| compound | space group | case | theory | remark | result |
|---|---|---|---|---|---|
| SrAu3Ag2 | P6/mmm | neutral Ag-on-Au antisite, 36-atom cell, from the pure elements | GGA-PBEsol | - | formation enthalpy 0.3 eV |
| CdHgSTe | R3m | neutral Cd antisite on the Hg site, vs. pure elements, 28 atoms/cell | HSE | doubtful: it includes the strain energy of another functional's geometry | formation enthalpy -0.9 eV |
| AlZn<sub>2</sub>Au<sub>4</sub>Sc | R-3m | neutral Sc vacancy defect, vs. pure elements, 32 atoms/cell | AM05 | doubtful: it includes the strain energy of another functional's geometry | formation enthalpy 3.0 eV |
| Zn<sub>2</sub>Au<sub>2</sub>YMg | P-3m1 | Cd-for-Zn substitution, 1 in every 12 substituted | HISS | - | average DOS within approximately ±0.4 eV of the Fermi level 0.347 states/eV per atom |
| ZnSnTe<sub>2</sub> | - | neutral Sn vacancy defect in a sheet, 36-atom supercell | GGA-PBEsol | doubtful | WF 5.6 eV |
| Ge<sub>3</sub>N<sub>4</sub> | I4<sub>1</sub>/amd | Zn-for-Ge substitution (4-fold site), 1 in every 12 substituted | r²SCAN | - | substitution energy 3.0 eV |
| SrTeF<sub>6</sub> (100) surface | C2/m | 8.9 Å thick film | r²SCAN | - | electron affinity (EA) 2.2 eV |
| TlCaI<sub>3</sub> | - | Cd-for-Tl substitution in a sheet, 1 in every 6 substituted | r²SCAN | doubtful | electron affinity (EA) 3.8 eV |
| CdPb<sub>5</sub>S<sub>6</sub> (10-10) surface | P-3m1 | 7.1 Å thick film | DFT-LDA | doubtful: it includes the strain energy of another functional's geometry | E<sub>surf</sub> 0.6 J m-2 |
| HgCdSSe (11-20) surface | P3m1 | 6.3 Å thick film | HSE | - | computed min. direct gap 2.357 eV |
| Ag5SnSe6 | C2/m | - | DFT-LDA | doubtful: it includes the strain energy of another functional's geometry | formation energy from the elements -0.1 eV per atom |
| AgNa<sub>2</sub>Cl<sub>3</sub> | C2/m | Zn-for-Ag substitution, 1 in every 5 substituted | DD-RSH-CAM | - | net spin magnetisation per cell 1 μB; highest spin moment of any atom 0.420 μB |